1. Pn$\bar{3}$m SiC$_2$N$_4$ (111)/Pnma TlAgTe (100) interface: r2SCAN+rVV10 with HSE06 band edges valence band offset E$_v$(SiC$_2$N$_4$) − E$_v$(TlAgTe) -2.05 eV, conduction band offset E$_c$(SiC$_2$N$_4$) − E$_c$(TlAgTe) 2.64 eV
2. Ia$\bar{3}$ Gd$_2$O$_3$ (110)/I$\bar{4}$2d CuBS$_2$ (101) interface: r2SCAN+rVV10 with HSE06 band edges (remark: 4f levels left out) valence band offset E$_v$(Gd$_2$O$_3$) − E$_v$(CuBS$_2$) -1.72 eV, conduction band offset E$_c$(Gd$_2$O$_3$) − E$_c$(CuBS$_2$) 0.93 eV
3. F$\bar{4}$3m CuCl (110)/I$\bar{4}$2d ZnSiAs$_2$ (110) interface: DFT-HSE06 (remark: this method missed its lab check) valence band offset E$_v$(CuCl) − E$_v$(ZnSiAs$_2$) -0.51 eV, conduction band offset E$_c$(CuCl) − E$_c$(ZnSiAs$_2$) 0.15 eV
4. Fd$\bar{3}$m Ge (110)/P$\bar{4}$m2 Ga$_2$AsP (100) [zincblende (110)] interface, lattice match 3: r2SCAN+rVV10 with HSE06 band edges (remark: this method missed its lab check) valence band offset E$_v$(Ge) − E$_v$(Ga$_2$AsP) 0.80 eV, conduction band offset E$_c$(Ge) − E$_c$(Ga$_2$AsP) -0.29 eV
5. Fd$\bar{3}$m ZnAl$_2$O$_4$ (110)/P4$_2$/mnm SnO$_2$ (100) interface: r2SCAN+rVV10 with HSE06 band edges valence band offset E$_v$(ZnAl$_2$O$_4$) − E$_v$(SnO$_2$) 0.74 eV, conduction band offset E$_c$(ZnAl$_2$O$_4$) − E$_c$(SnO$_2$) 3.93 eV
6. P-4m2 AlInP2(112) [zincblende (110)] on I-42d CuInSe2(110), fit 2: r2SCAN+rVV10 with HSE06 band edges (remark: not checked against measurements) valence band offset E$_v$(AlInP$_2$) − E$_v$(CuInSe$_2$) -0.43 eV, conduction band offset E$_c$(AlInP$_2$) − E$_c$(CuInSe$_2$) 1.01 eV
7. C2/c LuNbO$_4$ (010)/Pnna GeAsSe (001) interface: r2SCAN+rVV10 with HSE06 band edges valence band offset E$_v$(LuNbO$_4$) − E$_v$(GeAsSe) -2.04 eV, conduction band offset E$_c$(LuNbO$_4$) − E$_c$(GeAsSe) 0.89 eV
8. P3121 Te(10-10) on R-3m AgScO2(01-12): r2SCAN+rVV10 with HSE06 band edges valence band offset E$_v$(Te) − E$_v$(AgScO$_2$) 1.57 eV, conduction band offset E$_c$(Te) − E$_c$(AgScO$_2$) -1.54 eV
9. Imm2 SrSi$_6$N$_8$ (010)/Cmc2$_1$ Zn$_2$PN$_3$ (100) interface: r2SCAN+rVV10 with HSE06 band edges valence band offset E$_v$(SrSi$_6$N$_8$) − E$_v$(Zn$_2$PN$_3$) -0.03 eV, conduction band offset E$_c$(SrSi$_6$N$_8$) − E$_c$(Zn$_2$PN$_3$) 0.20 eV
10. I$\bar{4}$2d MgSiAs$_2$ (001)/F$\bar{4}$3m ZnSe (100) interface, lattice match 2: r2SCAN+rVV10 (remark: not checked against measurements) valence band offset E$_v$(MgSiAs$_2$) − E$_v$(ZnSe) 0.29 eV, conduction band offset E$_c$(MgSiAs$_2$) − E$_c$(ZnSe) -0.04 eV
11. Fm-3m KBr(100) on F-43m GaSb(110): r2SCAN+rVV10 with HSE06 band edges valence band offset E$_v$(KBr) − E$_v$(GaSb) -2.94 eV, conduction band offset E$_c$(KBr) − E$_c$(GaSb) 1.96 eV
12. P$\bar{4}$m2 AlGaAs$_2$ (100) [zincblende (110)]/P$\bar{4}$m2 Ga$_2$AsP (112) [zincblende (110)] interface, lattice match 4: r2SCAN+rVV10 with dielectric-dependent hybrid r2SCAN band edges (remark: not checked against measurements) valence band offset E$_v$(AlGaAs$_2$) − E$_v$(Ga$_2$AsP) -0.08 eV, conduction band offset E$_c$(AlGaAs$_2$) − E$_c$(Ga$_2$AsP) -0.07 eV